DFT results

* Ba₂Ca₃O₅ (C2/m): r²SCAN formation energy -3.0 eV atom⁻¹
* Hf4GaSb3 (R3): r²SCAN volume per atom 21 Å^3/atom
* InRuO₄ (I4₁md): r²SCAN B0 198 GPa
* BaLaTaVO6 (F-43m): r²SCAN volume magnetization μ0M 0.00 T
* Ni₂FeSe₃ (Pmmn), double counting: fixed, kelvin: 600: PBEsol+DMFT at 600 K with a fixed double counting, paramagnetic DMFT spectral gap in the paramagnetic state 0.0 eV, DMFT persistent local moment 2.00 Bohr magnetons, DMFT local moment μ_loc (instantaneous) 2.51 Bohr magnetons
* Y₂ZrGeTe₆ (C2/m): r²SCAN+rVV10 formation energy -1.1 eV atom⁻¹
* MnGaAs2 (I-42d), (100) surface: r²SCAN surface formation energy 0.7 J m⁻²
* TiW₂Co (Fm3̄m), (211) surface plane: GGA-PBEsol vacuum work function 4.0 eV
* Mg₂RhH₄ (Immm): r²SCAN magnetization M 0.0 μB per atom
* RuO₂F (C2/c): HSE magnetization M 0.0 μB per atom
* Ti₇CrGa₈ (I4/mmm): r²SCAN largest site-resolved magnetic moment 3.16 Bohr magnetons, volume magnetization μ0M 0.00 T, spin polarization ratio at the Fermi energy (absolute value) 0.00 %, magnetic energy difference ΔE = E_other − EFM (lowest-energy other order) -17 meV per magnetic atom
* Cu₃SiTe (Cmcm): r²SCAN+rVV10 volume per atom 16 Å^3/atom
* Nb₂N₃ (Immm): r²SCAN volume per atom 12 Å^3/atom
* CrSeAt (Pmmn): r²SCAN+rVV10 fit to orders, Monte Carlo TC (energy-mapping method) 206 K
* PaMn2Ga2 (I4/mmm): r²SCAN formation energy -0.3 eV atom⁻¹
* Sr2NiO4 (I4/mmm): r²SCAN mean energy of the filled oxygen p states -1.87 eV